Computed values

Compound; Space group; Functional; Remark; Energy of mixing from TiAl2 and NbAl2 in the Cmmm structure [meV/atom]
TiNb3Al8; Cm, no. 8; MS-PBEl; doubtful: it includes the strain energy of another functional's geometry; -2.427
Ti3NbAl8; Cm, no. 8; MS-PBEl; doubtful: it includes the strain energy of another functional's geometry; -5.815